According to RPBE on rescaled rev-vdW-DF2 geometries, In_Ti in C49-TiSi2(021) (Si termination, site depth 1.3 Å) (a < c < b, In relaxes away from the substitutional site) (remark: the same calculation in rev-vdW-DF2 missed its lab check on pure metals; the real surface would probably be partly covered by its own adatoms) has a substitution energy (In taken from gaseous InH3 minus 3/2 H2, Ti returned to solid Ti) of 0.53 eV.
At the RPBE on rescaled rev-vdW-DF2 geometries level, Nb_Si defect 4.5 Å beneath the Mo/Si-terminated tetragonal MoSi2(110) surface (remark: the same calculation in rev-vdW-DF2 missed its lab check on pure metals) shows a substitution energy (Nb taken from solid Nb, Si returned to solid Si) of 2.25 eV.
According to RPBE on rescaled rev-vdW-DF2 geometries, Sc_Rh in Rh(110) (site depth 5.2 Å) (remark: the same calculation in rev-vdW-DF2 missed its lab check on pure metals; run without spin, though it may be magnetic) has a substitution energy (Sc taken from solid Sc, Rh returned to solid Rh) of -2.01 eV.
At the BEEF-vdW on rescaled rev-vdW-DF2 geometries level, Sb in place of one Al atom 2.1 Å below the Al/Ru-terminated RuAl(110) surface (remark: the same calculation in rev-vdW-DF2 missed its lab check on pure metals) shows a substitution energy (Sb taken from gaseous SbH3 minus 3/2 H2, Al returned to solid Al) of -0.21 eV and a segregation energy (from the like site 4.2 Å deep, negative if this site is favored) of 0.03 eV.
At the r²SCAN+rVV10 on rescaled rev-vdW-DF2 geometries level, a single Ru-for-Si substitution 2.6 Å under the mixed Si–Ti termination of Ti5Si3(0001) (remark: the same calculation in rev-vdW-DF2 missed its lab check on pure metals; the slab may have a lower magnetic state; run without spin, though it may be magnetic) shows a substitution energy (Ru taken from solid Ru, Si returned to solid Si) of 1.38 eV.
At the rev-vdW-DF2 level, Rh_Cu in Cu(100) (site depth 1.8 Å) (remark: this method missed its lab check on pure metals) shows a substitution energy (Rh taken from solid Rh, Cu returned to solid Cu) of 0.05 eV and a segregation energy (from the like site 5.4 Å deep, negative if this site is favored) of 0.07 eV.
According to r²SCAN+rVV10 on rescaled rev-vdW-DF2 geometries, a single Zn_Ni substitutional defect in the first atomic layer of ferromagnetic Ni(100) (remark: the same calculation in rev-vdW-DF2 missed its lab check on pure metals) has a substitution energy (Zn taken from solid Zn, Ni returned to ferromagnetic solid Ni) of -0.99 eV and a segregation energy (from the like site 5.2 Å deep, negative if this site is favored) of -0.59 eV.
At the rev-vdW-DF2 level, substitutional Ru at the Si site 5.0 Å below the Ni/Si-terminated NiSi(010) surface (axis convention b < a < c) (remark: this method missed its lab check on pure metals) shows a substitution energy (Ru taken from solid Ru, Si returned to solid Si) of 2.76 eV.